Calculated properties

crystal & space group & case & functional & surface formation energy [J m⁻²] \\
\hline
SrHfP2 & R-3m & (10-14) surface & r2SCAN & 0.6 \\